Simulation summary

La3ScGe3 [P-6m2], (11-20) surface, 11.7 Å film by r2SCAN meta-GGA -> surface energy 1.02 J/m²
CeNi2SiGe [I4mm], (100) slab, film 4.1 angstroms in thickness by SevenNet-l3i5 (machine-learned potential) -> surface energy 1.21 J/m²
thorium hexaboride [Pm-3m], (311) slab, film 6.2 angstroms in thickness by r2SCAN meta-GGA -> surface energy 2.24 J/m²
K2AgTaS4 [Fddd], (010) slab, film 10.1 angstroms in thickness by DFT-LDA (remark: doubtful: it includes the strain energy of another functional's geometry) -> surface energy 0.29 J/m²
aluminum, (110) slab, film 9.9 angstroms in thickness by GGA-PBE (remark: doubtful: it includes the strain energy of another functional's geometry) -> surface energy 1.02 J/m² [lab value: Al (Fm-3m): mean surface energy 1.1 J/m² (300 K, approximate)]
BaAgAs [P63/mmc], (11-20) slab, film 4.5 angstroms in thickness by optB88-vdW (remark: doubtful: it includes the strain energy of another functional's geometry) -> surface energy 0.79 J/m²
gallium phosphide, (110) slab, film 7.8 angstroms in thickness by LAK (remark: doubtful: it includes the strain energy of another functional's geometry) -> surface energy 0.91 J/m² [lab value: surface energy 1.9 J/m² (zinc-blende, (110) face)]
Cr3TaCN3 [P3m1], (11-20) slab, film 6.9 angstroms in thickness by r2SCAN meta-GGA (remark: doubtful) -> surface energy 2.44 J/m²